r²SCAN-D4//ωB97X-D3(BJ) gives the gas-phase dissociative ionization e⁻ + SnEtCl3 → SnCl3 + C2H5⁺ + 2 e⁻ (remark: not checked against measurements) a 0 K thermochemical threshold energy of 10.74 eV.
r²SCAN-D4//ωB97X-D3(BJ) gives the gas-phase dissociative electron attachment e⁻ + GeMe(NH2)2 → Ge(NH2)2 + CH3⁻ (remark: not checked against measurements) a 0 K thermochemical threshold energy of 1.14 eV.
r²SCAN-D4//ωB97X-D3(BJ) gives the reaction AlI₃(g) + e⁻ → AlI₂(g) + I⁻(g) (remark: not checked against measurements) a 0 K thermochemical threshold energy of 0.24 eV.
ωB97M-V//ωB97X-D3(BJ) gives the dissociative attachment of a free electron to PF₂Br (gas phase, products PFBr⁻ and F) (remark: not checked against measurements) a 0 K thermochemical threshold energy of 3.94 eV.